| crystal | space group | method | result |
|---|---|---|---|
| hexagonal Li2O2 | P63/mmc | r2SCANh | optical dielectric constant 2.73; frequency of the lowest Γ-point optical mode 137 cm^-1; max. Gamma-point phonon frequency (incl. LO/TO splitting) 876 cm^-1 |
| AlInTe3 | Cc | PBEsol, with HSE06's band energies | hole mobility along the highest-mobility axis (full matrix elements) 200 cm²/(V s); absolute value of the Seebeck coefficient S at p = 10¹⁸ cm⁻³ (p-type, same model) 380 uV/K; hole DOS effective mass from the HSE06 band structure 0.50 m_e; weighted electron mobility μ(m*_DOS/m_e)^(3/2) 51 cm²/(V s); product of the hole mobility and the 3/2 power of the relative DOS effective mass 39 cm²/(V s); ambipolar electron-hole mobility 69.7 cm²/(V s) |